Relaxed structures from a DFT study of these cases:
- a 2-atom Re cluster on Pt(111)
- a single Re adatom on Pt(111)
- a 3-atom Re cluster on Pt(111)
- a 4-atom Re cluster on Pt(111)
- a 5-atom Re cluster on Pt(111)
- a 6-atom Re cluster on Pt(111)

They can include metastable forms and reference structures, such as a clean host or a free molecule. Learned potentials proposed many of the starting structures, and made any amorphous part.

A slab (Pt64Re5), relaxed in r2SCAN+rVV10 with the first 32 atoms held:
69
Lattice="11.1036 0 0 5.5518 9.616 0 0 0 25.3" pbc="T T F"
Pt 1.388 0.801 2
Pt 4.164 0.801 2
Pt 6.94 0.801 2
Pt 9.716 0.801 2
Pt 2.776 3.205 2
Pt 5.552 3.205 2
Pt 8.328 3.205 2
Pt 11.104 3.205 2
Pt 4.164 5.609 2
Pt 6.94 5.609 2
Pt 9.716 5.609 2
Pt 12.492 5.609 2
Pt 5.552 8.013 2
Pt 8.328 8.013 2
Pt 11.104 8.013 2
Pt 13.879 8.013 2
Pt 2.776 1.603 4.266
Pt 5.552 1.603 4.266
Pt 8.328 1.603 4.266
Pt 11.104 1.603 4.266
Pt 4.164 4.007 4.266
Pt 6.94 4.007 4.266
Pt 9.716 4.007 4.266
Pt 12.492 4.007 4.266
Pt 5.552 6.411 4.266
Pt 8.328 6.411 4.266
Pt 11.104 6.411 4.266
Pt 13.879 6.411 4.266
Pt 6.94 8.815 4.266
Pt 9.716 8.815 4.266
Pt 12.492 8.815 4.266
Pt 15.267 8.815 4.266
Pt 8.302 0.006 6.54
Pt 4.167 2.394 6.508
Pt 12.443 2.415 6.485
Pt 8.301 4.803 6.53
Pt 13.837 4.865 6.49
Pt 12.457 7.203 6.539
Pt 15.247 7.205 6.514
Pt 8.322 9.592 6.508
Pt 11.097 9.604 6.541
Pt 16.57 9.597 6.489
Pt 6.899 2.411 6.554
Pt 9.667 2.399 6.562
Pt 5.528 4.791 6.559
Pt 11.066 4.825 6.561
Pt 6.926 7.214 6.557
Pt 9.671 7.219 6.554
Pt 1.279 0.746 8.612
Pt 2.752 3.298 8.611
Pt 4.208 0.754 8.822
Pt 6.952 0.792 8.839
Pt 6.887 5.619 8.843
Pt 4.142 5.651 8.837
Pt 5.482 7.98 8.834
Pt 11.102 7.978 8.834
Pt 13.841 8.013 8.821
Pt 8.226 3.228 8.859
Pt 10.954 3.269 8.855
Pt 9.626 5.657 8.853
Pt 9.655 0.816 9.026
Pt 5.52 3.21 9.015
Pt 12.427 5.62 9.027
Pt 8.283 8.009 9.017
Re 2.499 0.348 10.83
Re 3.71 2.443 10.829
Re 11.463 1.58 10.862
Re 12.674 3.678 10.859
Re 2.051 2.007 12.586

A slab (Pt64Re5, net moment 1.6 μB), relaxed in RPBE with the first 32 atoms held:
69
Lattice="11.2939 0 0 5.6469 9.7808 0 0 0 25.7336" pbc="T T F"
Pt 1.412 0.815 2.034
Pt 4.235 0.815 2.034
Pt 7.059 0.815 2.034
Pt 9.883 0.815 2.034
Pt 2.824 3.26 2.034
Pt 5.647 3.26 2.034
Pt 8.471 3.26 2.034
Pt 11.294 3.26 2.034
Pt 4.235 5.705 2.034
Pt 7.059 5.705 2.034
Pt 9.883 5.705 2.034
Pt 12.706 5.705 2.034
Pt 5.647 8.15 2.034
Pt 8.471 8.15 2.034
Pt 11.294 8.15 2.034
Pt 14.117 8.15 2.034
Pt 2.824 1.631 4.339
Pt 5.647 1.631 4.339
Pt 8.471 1.631 4.339
Pt 11.294 1.631 4.339
Pt 4.235 4.076 4.339
Pt 7.059 4.076 4.339
Pt 9.883 4.076 4.339
Pt 12.706 4.076 4.339
Pt 5.647 6.521 4.339
Pt 8.471 6.521 4.339
Pt 11.294 6.521 4.339
Pt 14.117 6.521 4.339
Pt 7.059 8.966 4.339
Pt 9.883 8.966 4.339
Pt 12.706 8.966 4.339
Pt 15.529 8.966 4.339
Pt 1.412 2.429 6.647
Pt 4.222 2.432 6.641
Pt 7.072 2.432 6.641
Pt 9.883 2.428 6.646
Pt 5.648 4.919 6.619
Pt 11.294 4.888 6.619
Pt 9.864 7.332 6.608
Pt 12.723 7.333 6.607
Pt 8.448 9.773 6.647
Pt 11.294 9.774 6.642
Pt 14.141 9.773 6.647
Pt 11.294 0.017 6.681
Pt 2.837 4.881 6.664
Pt 8.457 4.88 6.664
Pt 4.252 7.317 6.651
Pt 7.043 7.317 6.651
Pt 5.647 3.31 8.777
Pt 11.294 8.068 8.93
Pt 4.189 0.653 8.994
Pt 7.106 0.653 8.993
Pt 2.698 3.323 8.996
Pt 8.595 3.324 8.997
Pt 11.294 3.285 8.954
Pt 9.9 5.745 8.956
Pt 12.688 5.745 8.953
Pt 8.425 8.11 8.967
Pt 14.165 8.111 8.966
Pt 5.648 8.204 8.997
Pt 1.393 0.827 9.201
Pt 9.902 0.827 9.201
Pt 4.227 5.792 9.169
Pt 7.068 5.792 9.168
Re 5.649 1.727 10.88
Re 3.141 1.858 11.035
Re 8.156 1.856 11.035
Re 4.388 3.959 10.983
Re 6.907 3.959 10.982

A slab (Pt64Re5), relaxed in PBEsol with the first 32 atoms held:
69
Lattice="11.0829 0 0 5.5415 9.5981 0 0 0 25.2529" pbc="T T F"
Pt 1.386 0.799 1.996
Pt 4.156 0.799 1.996
Pt 6.927 0.799 1.996
Pt 9.698 0.799 1.996
Pt 2.771 3.199 1.996
Pt 5.542 3.199 1.996
Pt 8.312 3.199 1.996
Pt 11.083 3.199 1.996
Pt 4.156 5.599 1.996
Pt 6.927 5.599 1.996
Pt 9.698 5.599 1.996
Pt 12.469 5.599 1.996
Pt 5.542 7.998 1.996
Pt 8.312 7.998 1.996
Pt 11.083 7.998 1.996
Pt 13.853 7.998 1.996
Pt 2.771 1.6 4.258
Pt 5.542 1.6 4.258
Pt 8.312 1.6 4.258
Pt 11.083 1.6 4.258
Pt 4.156 4 4.258
Pt 6.927 4 4.258
Pt 9.698 4 4.258
Pt 12.469 4 4.258
Pt 5.542 6.399 4.258
Pt 8.312 6.399 4.258
Pt 11.083 6.399 4.258
Pt 13.853 6.399 4.258
Pt 6.927 8.799 4.258
Pt 9.698 8.799 4.258
Pt 12.469 8.799 4.258
Pt 15.239 8.799 4.258
Pt 1.381 2.383 6.521
Pt 4.141 2.386 6.512
Pt 6.943 2.386 6.512
Pt 9.703 2.383 6.521
Pt 2.782 4.792 6.537
Pt 5.542 4.83 6.501
Pt 8.303 4.792 6.537
Pt 11.084 4.795 6.501
Pt 4.169 7.183 6.524
Pt 6.915 7.183 6.524
Pt 9.683 7.193 6.489
Pt 12.483 7.193 6.49
Pt 8.29 9.59 6.519
Pt 11.083 9.587 6.515
Pt 13.876 9.59 6.519
Pt 11.083 0.014 6.553
Pt 5.543 3.235 8.619
Pt 4.113 0.656 8.813
Pt 6.972 0.656 8.813
Pt 11.084 3.219 8.791
Pt 2.66 3.252 8.81
Pt 8.424 3.253 8.81
Pt 9.716 5.631 8.791
Pt 12.452 5.63 8.791
Pt 11.084 7.923 8.766
Pt 5.542 8.038 8.818
Pt 8.279 7.962 8.796
Pt 13.889 7.961 8.796
Pt 1.362 0.801 8.997
Pt 9.722 0.801 8.998
Pt 4.15 5.679 8.969
Pt 6.936 5.681 8.969
Re 5.542 1.681 10.701
Re 3.057 1.81 10.827
Re 8.027 1.811 10.827
Re 4.285 3.883 10.783
Re 6.802 3.886 10.782

A slab (Pt64Re5), relaxed in RPBE with the first 32 atoms held:
69
Lattice="11.2939 0 0 5.6469 9.7808 0 0 0 25.7336" pbc="T T F"
Pt 1.412 0.815 2.034
Pt 4.235 0.815 2.034
Pt 7.059 0.815 2.034
Pt 9.883 0.815 2.034
Pt 2.824 3.26 2.034
Pt 5.647 3.26 2.034
Pt 8.471 3.26 2.034
Pt 11.294 3.26 2.034
Pt 4.235 5.705 2.034
Pt 7.059 5.705 2.034
Pt 9.883 5.705 2.034
Pt 12.706 5.705 2.034
Pt 5.647 8.15 2.034
Pt 8.471 8.15 2.034
Pt 11.294 8.15 2.034
Pt 14.117 8.15 2.034
Pt 2.824 1.631 4.339
Pt 5.647 1.631 4.339
Pt 8.471 1.631 4.339
Pt 11.294 1.631 4.339
Pt 4.235 4.076 4.339
Pt 7.059 4.076 4.339
Pt 9.883 4.076 4.339
Pt 12.706 4.076 4.339
Pt 5.647 6.521 4.339
Pt 8.471 6.521 4.339
Pt 11.294 6.521 4.339
Pt 14.117 6.521 4.339
Pt 7.059 8.966 4.339
Pt 9.883 8.966 4.339
Pt 12.706 8.966 4.339
Pt 15.529 8.966 4.339
Pt 8.467 0.016 6.649
Pt 4.254 2.447 6.622
Pt 12.678 2.463 6.598
Pt 8.464 4.896 6.639
Pt 14.093 4.951 6.599
Pt 12.692 7.333 6.649
Pt 15.527 7.339 6.618
Pt 8.48 9.766 6.622
Pt 16.878 9.774 6.598
Pt 9.854 2.45 6.675
Pt 7.035 2.46 6.662
Pt 5.644 4.88 6.668
Pt 11.278 4.915 6.675
Pt 7.067 7.346 6.668
Pt 9.859 7.352 6.662
Pt 11.303 9.777 6.65
Pt 1.313 0.763 8.759
Pt 2.821 3.374 8.759
Pt 4.316 0.77 8.975
Pt 7.101 0.811 8.98
Pt 8.379 3.296 9
Pt 11.15 3.345 9.016
Pt 7.027 5.726 8.992
Pt 4.235 5.767 8.973
Pt 9.807 5.77 9.001
Pt 5.596 8.123 8.973
Pt 11.32 8.118 8.98
Pt 14.102 8.162 8.968
Pt 9.846 0.85 9.206
Pt 5.63 3.272 9.184
Pt 12.659 5.723 9.206
Pt 8.453 8.162 9.185
Re 2.559 0.376 10.985
Re 11.698 1.62 11.024
Re 3.779 2.489 10.985
Re 12.918 3.734 11.023
Re 2.108 2.046 12.776

A slab (Pt64Re5), relaxed in PBEsol with the first 32 atoms held:
69
Lattice="11.0829 0 0 5.5415 9.5981 0 0 0 25.2529" pbc="T T F"
Pt 1.386 0.799 1.996
Pt 4.156 0.799 1.996
Pt 6.927 0.799 1.996
Pt 9.698 0.799 1.996
Pt 2.771 3.199 1.996
Pt 5.542 3.199 1.996
Pt 8.312 3.199 1.996
Pt 11.083 3.199 1.996
Pt 4.156 5.599 1.996
Pt 6.927 5.599 1.996
Pt 9.698 5.599 1.996
Pt 12.469 5.599 1.996
Pt 5.542 7.998 1.996
Pt 8.312 7.998 1.996
Pt 11.083 7.998 1.996
Pt 13.853 7.998 1.996
Pt 2.771 1.6 4.258
Pt 5.542 1.6 4.258
Pt 8.312 1.6 4.258
Pt 11.083 1.6 4.258
Pt 4.156 4 4.258
Pt 6.927 4 4.258
Pt 9.698 4 4.258
Pt 12.469 4 4.258
Pt 5.542 6.399 4.258
Pt 8.312 6.399 4.258
Pt 11.083 6.399 4.258
Pt 13.853 6.399 4.258
Pt 6.927 8.799 4.258
Pt 9.698 8.799 4.258
Pt 12.469 8.799 4.258
Pt 15.239 8.799 4.258
Pt 8.313 0.013 6.525
Pt 4.179 2.403 6.497
Pt 6.909 2.414 6.536
Pt 9.673 2.403 6.546
Pt 12.442 2.419 6.468
Pt 5.542 4.792 6.545
Pt 8.309 4.805 6.516
Pt 11.072 4.825 6.546
Pt 13.836 4.856 6.481
Pt 4.159 7.201 6.501
Pt 6.936 7.208 6.545
Pt 9.681 7.213 6.536
Pt 12.462 7.197 6.525
Pt 8.324 9.583 6.497
Pt 11.096 9.595 6.521
Pt 16.57 9.591 6.481
Pt 1.312 0.765 8.596
Pt 2.769 3.289 8.596
Pt 4.242 0.757 8.797
Pt 6.97 0.798 8.805
Pt 8.239 3.234 8.825
Pt 10.956 3.28 8.831
Pt 4.16 5.65 8.809
Pt 6.904 5.62 8.82
Pt 9.638 5.656 8.825
Pt 5.505 7.98 8.808
Pt 11.112 7.973 8.805
Pt 13.848 8.009 8.796
Pt 9.666 0.827 9
Pt 5.541 3.216 8.983
Pt 12.436 5.623 9
Pt 8.304 8.001 8.983
Re 2.524 0.353 10.784
Re 11.468 1.587 10.819
Re 3.734 2.447 10.784
Re 12.678 3.682 10.818
Re 2.076 2.008 12.548

A slab (Pt64Re6, net moment 1 μB), relaxed in r2SCAN+rVV10 with the first 32 atoms held:
70
Lattice="11.1036 0 0 5.5518 9.616 0 0 0 25.3" pbc="T T F"
Pt 1.388 0.801 2
Pt 4.164 0.801 2
Pt 6.94 0.801 2
Pt 9.716 0.801 2
Pt 2.776 3.205 2
Pt 5.552 3.205 2
Pt 8.328 3.205 2
Pt 11.104 3.205 2
Pt 4.164 5.609 2
Pt 6.94 5.609 2
Pt 9.716 5.609 2
Pt 12.492 5.609 2
Pt 5.552 8.013 2
Pt 8.328 8.013 2
Pt 11.104 8.013 2
Pt 13.879 8.013 2
Pt 2.776 1.603 4.266
Pt 5.552 1.603 4.266
Pt 8.328 1.603 4.266
Pt 11.104 1.603 4.266
Pt 4.164 4.007 4.266
Pt 6.94 4.007 4.266
Pt 9.716 4.007 4.266
Pt 12.492 4.007 4.266
Pt 5.552 6.411 4.266
Pt 8.328 6.411 4.266
Pt 11.104 6.411 4.266
Pt 13.879 6.411 4.266
Pt 6.94 8.815 4.266
Pt 9.716 8.815 4.266
Pt 12.492 8.815 4.266
Pt 15.267 8.815 4.266
Pt 0.003 -0.001 6.547
Pt 2.761 0.05 6.514
Pt 6.925 2.382 6.548
Pt 9.733 2.391 6.535
Pt 5.523 4.758 6.518
Pt 8.35 4.782 6.498
Pt 11.145 4.792 6.53
Pt 6.93 7.214 6.504
Pt 9.737 7.208 6.511
Pt 12.48 7.218 6.54
Pt 13.87 9.606 6.529
Pt 4.171 2.385 6.58
Pt 12.478 2.411 6.571
Pt 2.809 4.807 6.554
Pt 4.159 7.188 6.553
Pt 11.078 9.607 6.572
Pt 6.938 5.568 8.637
Pt 8.377 8.05 8.656
Pt 9.681 0.765 8.841
Pt 8.339 3.077 8.786
Pt 9.885 5.574 8.789
Pt 6.923 0.749 8.862
Pt 2.756 3.209 8.855
Pt 12.593 5.605 8.852
Pt 5.432 8.045 8.866
Pt 13.844 7.999 8.85
Pt 4.152 0.822 8.992
Pt 1.326 0.89 8.989
Pt 5.486 3.113 9.017
Pt 11.104 3.196 9.045
Pt 11.175 8.001 8.991
Pt 4.181 5.586 9.071
Re 6.912 4.162 10.813
Re 8.477 6.441 10.793
Re 5.996 6.455 10.848
Re 7.098 8.786 10.807
Re 9.286 4.148 10.895
Re 9.4 8.655 10.919

A slab (Pt64Re6, net moment 1.4 μB), relaxed in r2SCAN+rVV10 with the first 32 atoms held:
70
Lattice="11.1036 0 0 5.5518 9.616 0 0 0 25.3" pbc="T T F"
Pt 1.388 0.801 2
Pt 4.164 0.801 2
Pt 6.94 0.801 2
Pt 9.716 0.801 2
Pt 2.776 3.205 2
Pt 5.552 3.205 2
Pt 8.328 3.205 2
Pt 11.104 3.205 2
Pt 4.164 5.609 2
Pt 6.94 5.609 2
Pt 9.716 5.609 2
Pt 12.492 5.609 2
Pt 5.552 8.013 2
Pt 8.328 8.013 2
Pt 11.104 8.013 2
Pt 13.879 8.013 2
Pt 2.776 1.603 4.266
Pt 5.552 1.603 4.266
Pt 8.328 1.603 4.266
Pt 11.104 1.603 4.266
Pt 4.164 4.007 4.266
Pt 6.94 4.007 4.266
Pt 9.716 4.007 4.266
Pt 12.492 4.007 4.266
Pt 5.552 6.411 4.266
Pt 8.328 6.411 4.266
Pt 11.104 6.411 4.266
Pt 13.879 6.411 4.266
Pt 6.94 8.815 4.266
Pt 9.716 8.815 4.266
Pt 12.492 8.815 4.266
Pt 15.267 8.815 4.266
Pt 11.1 0.002 6.532
Pt 5.57 0.062 6.51
Pt 4.163 2.411 6.549
Pt 2.828 4.778 6.513
Pt 5.545 4.806 6.548
Pt 8.284 4.762 6.509
Pt 11.113 4.789 6.488
Pt 9.685 7.23 6.478
Pt 12.512 7.214 6.489
Pt 1.398 2.4 6.565
Pt 6.972 2.387 6.599
Pt 9.717 2.408 6.567
Pt 4.172 7.205 6.565
Pt 6.945 7.215 6.555
Pt 8.328 9.61 6.555
Pt 13.877 9.613 6.567
Pt 12.491 5.606 8.649
Pt 9.629 5.585 8.651
Pt 11.08 8.101 8.653
Pt 5.594 3.18 8.848
Pt 1.395 0.77 8.856
Pt 4.167 0.837 8.852
Pt 9.718 0.799 8.854
Pt 11.059 3.109 8.904
Pt 6.91 5.587 8.851
Pt 5.58 8.02 8.855
Pt 13.936 8.098 8.906
Pt 2.813 3.143 8.979
Pt 4.235 5.606 8.978
Pt 8.275 8.042 8.994
Pt 6.954 0.802 9.091
Pt 8.336 3.193 9.097
Re 12.532 4.236 10.819
Re 13.7 6.255 10.819
Re 9.93 7.086 10.786
Re 10.176 4.643 10.956
Re 12.17 8.091 10.958
Re 11.475 6.192 12.437

A slab (Pt64Re6, net moment 0.5 μB), relaxed in r2SCAN+rVV10 with the first 32 atoms held:
70
Lattice="11.1036 0 0 5.5518 9.616 0 0 0 25.3" pbc="T T F"
Pt 1.388 0.801 2
Pt 4.164 0.801 2
Pt 6.94 0.801 2
Pt 9.716 0.801 2
Pt 2.776 3.205 2
Pt 5.552 3.205 2
Pt 8.328 3.205 2
Pt 11.104 3.205 2
Pt 4.164 5.609 2
Pt 6.94 5.609 2
Pt 9.716 5.609 2
Pt 12.492 5.609 2
Pt 5.552 8.013 2
Pt 8.328 8.013 2
Pt 11.104 8.013 2
Pt 13.879 8.013 2
Pt 2.776 1.603 4.266
Pt 5.552 1.603 4.266
Pt 8.328 1.603 4.266
Pt 11.104 1.603 4.266
Pt 4.164 4.007 4.266
Pt 6.94 4.007 4.266
Pt 9.716 4.007 4.266
Pt 12.492 4.007 4.266
Pt 5.552 6.411 4.266
Pt 8.328 6.411 4.266
Pt 11.104 6.411 4.266
Pt 13.879 6.411 4.266
Pt 6.94 8.815 4.266
Pt 9.716 8.815 4.266
Pt 12.492 8.815 4.266
Pt 15.267 8.815 4.266
Pt 8.326 4.796 6.45
Pt 2.777 0.004 6.536
Pt 1.4 2.4 6.544
Pt 4.156 2.402 6.544
Pt 6.911 2.373 6.51
Pt 9.745 2.374 6.511
Pt 5.495 4.807 6.505
Pt 11.164 4.803 6.502
Pt 6.937 7.266 6.503
Pt 9.72 7.265 6.498
Pt 11.133 9.609 6.548
Pt 16.628 9.61 6.549
Pt 13.881 4.831 6.637
Pt 4.153 7.186 6.588
Pt 12.504 7.185 6.588
Pt 13.882 9.588 6.601
Pt 8.326 3.159 8.64
Pt 6.89 5.658 8.624
Pt 9.761 5.657 8.611
Pt 1.411 0.758 8.837
Pt 4.145 0.759 8.835
Pt 2.778 3.188 8.872
Pt 5.447 3.186 8.865
Pt 11.212 3.181 8.863
Pt 13.881 7.933 8.923
Pt 5.521 8.009 8.876
Pt 11.134 8.005 8.876
Pt 6.916 0.693 8.976
Pt 9.742 0.702 8.986
Pt 8.329 8.044 9.001
Pt 4.168 5.589 9.16
Pt 12.484 5.587 9.163
Re 7.084 2.507 10.791
Re 9.569 2.532 10.794
Re 8.341 6.142 10.781
Re 6.344 4.808 10.921
Re 10.327 4.811 10.905
Re 8.282 3.865 12.379

A slab (Pt64Re6, net moment 0.3 μB), relaxed in RPBE with the first 32 atoms held:
70
Lattice="11.2939 0 0 5.6469 9.7808 0 0 0 25.7336" pbc="T T F"
Pt 1.412 0.815 2.034
Pt 4.235 0.815 2.034
Pt 7.059 0.815 2.034
Pt 9.883 0.815 2.034
Pt 2.824 3.26 2.034
Pt 5.647 3.26 2.034
Pt 8.471 3.26 2.034
Pt 11.294 3.26 2.034
Pt 4.235 5.705 2.034
Pt 7.059 5.705 2.034
Pt 9.883 5.705 2.034
Pt 12.706 5.705 2.034
Pt 5.647 8.15 2.034
Pt 8.471 8.15 2.034
Pt 11.294 8.15 2.034
Pt 14.117 8.15 2.034
Pt 2.824 1.631 4.339
Pt 5.647 1.631 4.339
Pt 8.471 1.631 4.339
Pt 11.294 1.631 4.339
Pt 4.235 4.076 4.339
Pt 7.059 4.076 4.339
Pt 9.883 4.076 4.339
Pt 12.706 4.076 4.339
Pt 5.647 6.521 4.339
Pt 8.471 6.521 4.339
Pt 11.294 6.521 4.339
Pt 14.117 6.521 4.339
Pt 7.059 8.966 4.339
Pt 9.883 8.966 4.339
Pt 12.706 8.966 4.339
Pt 15.529 8.966 4.339
Pt 2.81 0.054 6.621
Pt 9.901 2.442 6.645
Pt 5.621 4.847 6.624
Pt 8.487 4.868 6.609
Pt 11.337 4.875 6.637
Pt 7.051 7.346 6.614
Pt 9.903 7.33 6.619
Pt 12.695 7.342 6.643
Pt 14.11 9.776 6.63
Pt 0.008 0.005 6.657
Pt 4.245 2.431 6.694
Pt 7.047 2.434 6.662
Pt 12.695 2.453 6.685
Pt 2.862 4.889 6.661
Pt 4.237 7.315 6.666
Pt 11.266 9.778 6.675
Pt 7.047 5.687 8.778
Pt 8.53 8.192 8.797
Pt 8.485 3.142 8.945
Pt 10.055 5.661 8.938
Pt 7.042 0.773 8.99
Pt 9.848 0.788 8.972
Pt 2.807 3.274 9.001
Pt 12.817 5.709 8.985
Pt 14.077 8.148 8.984
Pt 5.516 8.201 9.037
Pt 11.366 8.148 9.129
Pt 4.221 0.846 9.154
Pt 1.349 0.913 9.167
Pt 5.583 3.174 9.196
Pt 11.296 3.255 9.213
Pt 4.259 5.699 9.245
Re 7.042 4.257 10.984
Re 6.128 6.573 11.014
Re 8.632 6.558 10.962
Re 7.233 8.927 10.978
Re 9.428 4.251 11.077
Re 9.562 8.799 11.09

A slab (Pt64Re6), relaxed in PBEsol with the first 32 atoms held:
70
Lattice="11.0829 0 0 5.5415 9.5981 0 0 0 25.2529" pbc="T T F"
Pt 1.386 0.799 1.996
Pt 4.156 0.799 1.996
Pt 6.927 0.799 1.996
Pt 9.698 0.799 1.996
Pt 2.771 3.199 1.996
Pt 5.542 3.199 1.996
Pt 8.312 3.199 1.996
Pt 11.083 3.199 1.996
Pt 4.156 5.599 1.996
Pt 6.927 5.599 1.996
Pt 9.698 5.599 1.996
Pt 12.469 5.599 1.996
Pt 5.542 7.998 1.996
Pt 8.312 7.998 1.996
Pt 11.083 7.998 1.996
Pt 13.853 7.998 1.996
Pt 2.771 1.6 4.258
Pt 5.542 1.6 4.258
Pt 8.312 1.6 4.258
Pt 11.083 1.6 4.258
Pt 4.156 4 4.258
Pt 6.927 4 4.258
Pt 9.698 4 4.258
Pt 12.469 4 4.258
Pt 5.542 6.399 4.258
Pt 8.312 6.399 4.258
Pt 11.083 6.399 4.258
Pt 13.853 6.399 4.258
Pt 6.927 8.799 4.258
Pt 9.698 8.799 4.258
Pt 12.469 8.799 4.258
Pt 15.239 8.799 4.258
Pt 0.005 0.007 6.528
Pt 2.76 0.049 6.494
Pt 6.917 2.386 6.533
Pt 9.717 2.394 6.52
Pt 2.804 4.801 6.533
Pt 5.517 4.762 6.502
Pt 8.33 4.776 6.484
Pt 11.123 4.784 6.509
Pt 4.154 7.181 6.539
Pt 6.918 7.21 6.485
Pt 9.722 7.193 6.494
Pt 12.461 7.205 6.52
Pt 11.062 9.595 6.547
Pt 13.849 9.593 6.512
Pt 4.165 2.387 6.555
Pt 12.459 2.407 6.55
Pt 6.929 5.59 8.62
Pt 8.363 8.035 8.636
Pt 6.915 0.76 8.823
Pt 9.671 0.777 8.807
Pt 8.322 3.089 8.77
Pt 2.76 3.217 8.817
Pt 9.85 5.562 8.76
Pt 12.565 5.605 8.808
Pt 5.43 8.046 8.845
Pt 13.822 7.997 8.815
Pt 4.147 0.831 8.942
Pt 11.149 7.994 8.934
Pt 1.34 0.891 8.952
Pt 5.484 3.128 8.977
Pt 11.093 3.195 8.999
Pt 4.178 5.593 9.03
Re 6.92 4.155 10.775
Re 5.991 6.443 10.818
Re 8.473 6.436 10.777
Re 7.089 8.772 10.78
Re 9.293 4.159 10.861
Re 9.404 8.658 10.875

A slab (Pt64Re6, net moment 1.1 μB), relaxed in RPBE with the first 32 atoms held:
70
Lattice="11.2939 0 0 5.6469 9.7808 0 0 0 25.7336" pbc="T T F"
Pt 1.412 0.815 2.034
Pt 4.235 0.815 2.034
Pt 7.059 0.815 2.034
Pt 9.883 0.815 2.034
Pt 2.824 3.26 2.034
Pt 5.647 3.26 2.034
Pt 8.471 3.26 2.034
Pt 11.294 3.26 2.034
Pt 4.235 5.705 2.034
Pt 7.059 5.705 2.034
Pt 9.883 5.705 2.034
Pt 12.706 5.705 2.034
Pt 5.647 8.15 2.034
Pt 8.471 8.15 2.034
Pt 11.294 8.15 2.034
Pt 14.117 8.15 2.034
Pt 2.824 1.631 4.339
Pt 5.647 1.631 4.339
Pt 8.471 1.631 4.339
Pt 11.294 1.631 4.339
Pt 4.235 4.076 4.339
Pt 7.059 4.076 4.339
Pt 9.883 4.076 4.339
Pt 12.706 4.076 4.339
Pt 5.647 6.521 4.339
Pt 8.471 6.521 4.339
Pt 11.294 6.521 4.339
Pt 14.117 6.521 4.339
Pt 7.059 8.966 4.339
Pt 9.883 8.966 4.339
Pt 12.706 8.966 4.339
Pt 15.529 8.966 4.339
Pt 11.29 0.003 6.639
Pt 5.665 0.067 6.616
Pt 8.423 4.843 6.616
Pt 2.883 4.857 6.609
Pt 11.306 4.869 6.59
Pt 12.732 7.338 6.59
Pt 9.85 7.355 6.579
Pt 8.466 0.001 6.679
Pt 1.423 2.442 6.676
Pt 7.091 2.428 6.723
Pt 4.236 2.455 6.666
Pt 9.88 2.451 6.679
Pt 5.639 4.887 6.666
Pt 4.244 7.329 6.677
Pt 7.064 7.338 6.667
Pt 8.472 9.776 6.667
Pt 9.803 5.676 8.775
Pt 12.735 5.69 8.772
Pt 11.28 8.237 8.775
Pt 1.421 0.783 8.998
Pt 9.883 0.816 8.996
Pt 4.241 0.859 8.998
Pt 5.694 3.235 9.005
Pt 7.025 5.681 8.998
Pt 5.68 8.16 8.998
Pt 11.248 3.158 9.061
Pt 14.184 8.243 9.062
Pt 2.853 3.197 9.161
Pt 4.306 5.713 9.161
Pt 8.419 8.181 9.164
Pt 7.072 0.801 9.295
Pt 8.491 3.258 9.296
Re 10.098 7.211 10.922
Re 12.717 4.337 10.986
Re 13.897 6.381 10.987
Re 10.34 4.748 11.109
Re 12.352 8.232 11.11
Re 11.642 6.318 12.611

A slab (Pt64Re6, net moment 0.5 μB), relaxed in PBEsol with the first 32 atoms held:
70
Lattice="11.0829 0 0 5.5415 9.5981 0 0 0 25.2529" pbc="T T F"
Pt 1.386 0.799 1.996
Pt 4.156 0.799 1.996
Pt 6.927 0.799 1.996
Pt 9.698 0.799 1.996
Pt 2.771 3.199 1.996
Pt 5.542 3.199 1.996
Pt 8.312 3.199 1.996
Pt 11.083 3.199 1.996
Pt 4.156 5.599 1.996
Pt 6.927 5.599 1.996
Pt 9.698 5.599 1.996
Pt 12.469 5.599 1.996
Pt 5.542 7.998 1.996
Pt 8.312 7.998 1.996
Pt 11.083 7.998 1.996
Pt 13.853 7.998 1.996
Pt 2.771 1.6 4.258
Pt 5.542 1.6 4.258
Pt 8.312 1.6 4.258
Pt 11.083 1.6 4.258
Pt 4.156 4 4.258
Pt 6.927 4 4.258
Pt 9.698 4 4.258
Pt 12.469 4 4.258
Pt 5.542 6.399 4.258
Pt 8.312 6.399 4.258
Pt 11.083 6.399 4.258
Pt 13.853 6.399 4.258
Pt 6.927 8.799 4.258
Pt 9.698 8.799 4.258
Pt 12.469 8.799 4.258
Pt 15.239 8.799 4.258
Pt 2.764 0 6.544
Pt 11.074 0.006 6.518
Pt 5.553 0.065 6.493
Pt 1.394 2.399 6.549
Pt 4.155 2.407 6.543
Pt 2.827 4.767 6.488
Pt 5.535 4.798 6.543
Pt 8.262 4.757 6.493
Pt 11.091 4.777 6.462
Pt 4.161 7.192 6.549
Pt 6.924 7.206 6.544
Pt 9.658 7.222 6.452
Pt 12.491 7.204 6.462
Pt 8.303 0.006 6.553
Pt 6.953 2.385 6.604
Pt 9.689 2.406 6.553
Pt 9.626 5.58 8.6
Pt 12.486 5.589 8.605
Pt 11.064 8.071 8.601
Pt 1.377 0.782 8.829
Pt 4.149 0.838 8.832
Pt 9.688 0.806 8.826
Pt 5.571 3.184 8.833
Pt 6.891 5.587 8.832
Pt 5.553 8.015 8.828
Pt 11.029 3.111 8.87
Pt 13.903 8.091 8.871
Pt 2.792 3.147 8.967
Pt 4.213 5.608 8.967
Pt 8.239 8.041 8.968
Pt 6.925 0.796 9.1
Pt 8.316 3.205 9.101
Re 9.869 7.099 10.717
Re 12.452 4.253 10.784
Re 13.626 6.286 10.784
Re 10.105 4.66 10.894
Re 12.1 8.114 10.895
Re 11.407 6.21 12.37
